Calculated properties

| Formula | Symmetry | System | Method | Remark | Result | experiment |
|---|---|---|---|---|---|---|
| K2ZrWO6 | Fm-3m | - | DFT (PBEsol) | - | min. optical phonon freq. at Γ (imag. as negative) 114.4 cm-1; average electronic part of the relative permittivity 5.549; mean κ_lat (T = 300 K) 8.787 W/m·K; isotopically pure lattice thermal conductivity κ_pure at room temperature, averaged over x, y and z 8.872 W/m·K; long-wavelength refractive index n_∞ averaged over polarisation directions 2.356; optical birefringence (extraordinary minus ordinary) 0.000 | - |
| ordered GeS0.5Se1.25Te0.25 | P3m1 | - | BEEF-vdW | - | average DOS within approximately ±0.4 eV of the Fermi level 0.347 states/eV per atom | - |
| Ag2In | Cmcm | +0.75% biaxial strain in the (001) plane | DFT (PBEsol) | - | cell volume per atom 18.4 Å3/atom | - |
| TiAgAl | P63/mmc | on the lattice of TiPdAl | HSE06 hybrid DFT | without LO-TO splitting | ω_max(Γ) 315 cm-1 | - |
| SnPb5Si4Ge2 | Cm | - | SCAN | doubtful: it includes the strain energy of another functional's geometry | alloy formation enthalpy from the Imm2 parent compounds Sn3Si2Ge and Pb3Si2Ge 15.06 meV per atom | - |
| ordered Cs0.5Rb0.5F | P4/mmm | - | DFT-LDA | - | electron effective mass 0.49 m_e | - |
| AgMgAsS4 | I-4 | - | DFT (PBEsol) | without LO-TO splitting | ω_max(Γ) 389 cm-1 | - |
| Sr2Sc2O5 | C2/m | - | DFT-LDA | doubtful: it includes the strain energy of another functional's geometry | formation energy -3.49 eV/atom | - |
| La2Cu3Ge | Pmm2 | - | r2SCAN meta-GGA | - | computed band gap 0.00 eV | - |
| ordered Ga0.75Al0.25As0.5Sb0.5 | Pmm2 | (100) biaxial strain, ε = -0.8% | MACE-MPA-0+D3(BJ) (machine-learned potential) | - | min. optical phonon freq. at Γ (imag. as negative) 53.15 cm-1 | - |
| Ba2SH2 | P-3m1 | at 8 gigapascals | DFT (PBEsol) | - | cell volume per atom 21.2 Å3/atom | - |
| Cd2Zn4SeTe5 | P3m1 | - | DFT (PBEsol) | - | computed band gap 0.29 eV | - |
| VMoSe3Te | P3m1 | at the lattice parameters of TaMoSe3Te | optB88-vdW | - | net magnetic moment μ 0.15 μ_B/atom | - |
| SrGa2H6 | R3m | - | PET-MAD-S 1.6+D3(BJ) (machine-learned potential) | - | cell volume per atom 14.5 Å3/atom | - |
| In2Ga4AsP3Sb2 | C2 | at the lattice parameters of In2Al4AsP3Sb2 | DFT (PBEsol) | - | min. optical phonon freq. at Γ (imag. as negative) 43.49 cm-1 | - |
| Y2LuAlS6 | R3 | - | r2SCAN+D3(BJ) | - | min. optical phonon freq. at Γ (imag. as negative) 89.39 cm-1; average electronic part of the relative permittivity 6.035; long-wavelength refractive index n_∞ averaged over polarisation directions 2.457; optical birefringence (extraordinary minus ordinary) -0.019 | - |
| ZnAl2O4 spinel | Fd-3m | -2% biaxial strain in the (110) plane | optB88-vdW | - | computed band gap 4.08 eV | - |
| Tl2ZnF4 | I4/mmm | - | DFT (PBEsol) | - | elastic stiffness constant C44 -2.11 GPa | - |
| Ba2C3 | Pnnm | - | MACE-MPA-0+D3(BJ) (machine-learned potential) | doubtful: it relaxed to a cell whose proportions differ from the given one's by over 8% | formation energy -0.03 eV/atom | - |
| VPbO2 | R-3m | - | PBEsol+SOC | - | net magnetic moment μ 0.44 μ_B/atom | - |
| K3Ta2NbO9 | P-3m1 | - | r2SCAN+D3(BJ)-ATM | - | computed E_g (direct) 2.580 eV | - |
| potassium hexafluoroaurate (KAuF6) | R-3 | - | vdW-DF-C09 | - | θ_D from elastic constants 238.8 K | - |
| ZrS | P-62m | - | HSE06 hybrid DFT | - | computed band gap 0.00 eV | ZrS (NaCl type, Fm-3m): band gap = 0 eV (a metal, no gap) |
| YIn2Al | P4/mmm | - | DFT (PBEsol) | - | K_0 67 GPa | - |
| γ-Sr2GeSe4 | - | - | optB88-vdW | doubtful: it includes the strain energy of another functional's geometry | formation energy -1.34 eV/atom | - |
| L10 VIr | P4/mmm | - | revTPSS | - | average DOS within approximately ±0.2 eV of the Fermi level 1.039 states/eV per atom; mean Fermi velocity ⟨v_F⟩ 4.628 10⁵ m/s | - |
| AgRhCuSi | F-43m | - | r2SCAN meta-GGA | - | computed band gap 0.00 eV | - |
| MgCd5S6 | C222 | - | HSE06 hybrid DFT | - | computed E_g (direct) 2.458 eV | - |
| LaTaNbRu3 | I4/mmm | - | DFT (PBEsol) | doubtful: the cell and its end members may not have kept one structure | alloy formation enthalpy from the P4/mmm parent compounds LaNb2Ru3 and LaTa2Ru3 0.383 meV per atom | - |
| half-Heusler TiPtGe | - | under uniaxial strain of -1% in the [001] direction | HSE06 hybrid DFT | - | density 10.07 g/cc; mean distance to the closest neighbouring atom 2.566 Å; minimum first-shell distance around Pt 2.566 Å; maximum first-shell Pt–neighbour separation r_max 2.566 Å; average lateral strain 0.376 % | - |
| ordered Ga0.2Al0.8As | I-4m2 | - | SCAN0 | - | computed E_g (direct) 2.937 eV | - |
| Ti2Rh | I4/mmm | (100) biaxial strain, ε = -0.5% | r2SCAN meta-GGA | - | cell volume per atom 15.1 Å3/atom | - |